Calculated properties

formula	symmetry	system	theory	remark	result
NiCo4Fe5 (110) surface	No. 123	5.9 Å slab	GGA-PBEsol	-	maximum local spin moment 2.889 μB
SnSi5C6	Cm	B substituting for Si (site 3 of 5), 1 in 10	GGA-PBE	doubtful: it includes the strain energy of another functional's geometry	ΔE_sub 2.09 eV
ordered In0.5Al0.5Sb	No. 160	Cd_Al, substituted fraction x = 1/7	PET-OMAD-S (machine-learned potential)	-	ΔE_sub 0.42 eV
LaYGe2O7	No. 5	-	MACE-MPA-0 (machine-learned potential)	-	cell volume per atom 15.2 Å³ per atom
auricupride (AuCu3)	-	-	rev-vdW-DF2	-	density of states N(E) averaged over approximately EF ± 0.4 eV 0.293 states/eV per atom
PtSSe	No. 11	nanosheet, number of layers: 1	rev-vdW-DF2	doubtful: it includes the strain energy of another functional's geometry	ΔEf -0.33 eV per atom
Bi2Te2Se	R-3m	sheet, 3 layers	PBE+D3(BJ)	-	valence band maximum below the vacuum level 4.99 eV
HfSiC2	P3m1	neutral Si vacancy (site 2 of 3), 36-atom cell	RPBE	-	total magnetic moment per cell 2 μB; maximum local spin moment 0.585 μB